DFT results

When a Zn atom (bonded to 3 O and 1 H; to 4 O without the defect; 1.86 Å from the defect) at an O vacancy holding two H (charge +2; as one H on metal and a hydroxyl; the missing O was bonded to 1 Ga and 3 Zn; nearest metals Ga at 1.8 Å, Zn at 1.9 Å, Zn at 2.5 Å, Ga at 3.2 Å and Zn at 3.2 Å) in amorphous gallium-zinc oxide (1:5 Ga:Zn) is calculated with r²SCAN (remark: such values missed their lab check; a learned potential made the glass), the ⁶⁷Zn quadrupole coupling constant (C_Q) is -35.4 MHz and the quadrupole asymmetry parameter η is 0.36.